Al2Zr5C3 (space group C2/m, #12), N-for-C substitution (N_C) (site 2 of 2), 1/9 substitution; PBE (remark: doubtful: it includes the strain energy of another functional's geometry); substitutional energy -1.87 eV
chalcopyrite SnMgAs2(1 1 0) surface, film thickness 6.5 Å; HSE06@PBE; calculated VBM–CBM gap 1.04 eV